Compound  Space group  Case  Functional  Remark  Result
K2AuAs  Cmcm  (310) surface  r²SCAN  -  E_surf 0.5 J m-2
Lu₂YO₄HSe  R3̄m, #166  -  optB86b-vdW  -  atomic volume 14 Å3/atom
Zn₂Mn₁₀C₅(203) slab  C2/m, #12  -  r²SCAN  -  work function 4.3 eV
CuScS2  P3m1  (01-11) surface  r2SCAN+rVV10  may be polar  E_surf 0.8 J m-2
Tc₃P  C2/m, #12  -  r²SCAN  -  theoretical density 10.15 g/cm³; cohesive energy E_c 5.88 eV per atom; DOS(E_F) 0.559 per eV per atom
SiO₅S  C2/c, #15  -  HSE06 with spin-orbit coupling where it matters, over all directions  -  electron band mass 0.58 m_0
Co21Ge2C6  Fm-3m  -  GGA-PBEsol  -  maximum on-site magnetic moment 1.64 Bohr magnetons; saturation magnetisation μ_0M_s 0.71 T; absolute value of the spin polarization at E_F 15 %; min(E_non-FM) − E_FM 25 meV per magnetic atom
RbGeOF  Pna21  (010) surface  r²SCAN  -  IP 3.8 eV